Simulation summary

The (101) surface plane of Ta2Co (I4/mcm) (9.7 Å film) was studied in LDA (remark: doubtful: it includes the strain energy of another functional's geometry), where its surface formation energy equals 3.17 J m⁻².